Simulation summary

Calculations on Co6WGe [Fm-3m] with r2SCAN yield a magnetic moment per atom of 0.00 μB/atom.
Calculations on GaBi2AgO5 [Pcca] with r²SCAN+rVV10 yield a V/N of 14.9 Å³ per atom.
Calculations on Sn2AuNb [P-1] with r2SCAN yield a ρ of 10.13 g/cc, a decomposition energy (negative if stable) of 84 meV/atom, a cohesive energy Ec of 4.16 eV/atom and a N(EF) of 0.45 per eV per atom.
With r2SCAN, we obtain for Pt3C [C2/m] a V/N of 13.7 Å³ per atom.